tetragonal Ca1 P1 Pd2 Si1 (I4mm) by r²SCAN → phonon resistivity ρph perpendicular to c at T = 300 K 36.69 micro-ohm cm, c-axis ρe-ph at 300 K 15.28 micro-ohm cm, electron-phonon interaction constant lambda 0.448, conduction-electron mean free path at 300 K 7.318 nm